DFT results

Q: What does LDA give for a 2D sheet of HfNAt?
A: The ionisation energy is 5.32 eV.

Q: What does HISS give for a (100)-oriented surface of Cd5Se3Te2 (space group #119) (film 4.4 angstroms in thickness)?
A: The ionisation energy is 6.22 eV.

Q: What does HSEsol give for a (0001) film of LaBr3 (about 11 Å thick, with Cl for the outermost Br)?
A: The ionisation energy is 6.96 eV.

Q: What does HISS+SOC give for a (010)-oriented surface of MgSe2 (space group #12) (film 8.9 angstroms in thickness)?
A: The ionisation energy is 5.63 eV.

Task: estimate the MS1 result for a (0001)-oriented surface of hexagonal LaH3O3 (film 5.7 angstroms in thickness).
Answer: ionisation energy 5.55 eV

Task: estimate the SCAN+rVV10 result for a (001)-oriented surface of Lu2TiO5 (space group #63) (film 10.3 angstroms in thickness).
Answer: ionisation energy 4.73 eV

Task: estimate the r2SCAN+SOC result for a 2D sheet of CdCl2-type cobaltous chloride (1 layer thick).
Answer: ionisation energy 6.90 eV

Q: What does LDA give for a (010)-oriented surface of SnSi6C (space group #8) (film 3.6 angstroms in thickness)?
A: The ionisation energy is 4.93 eV.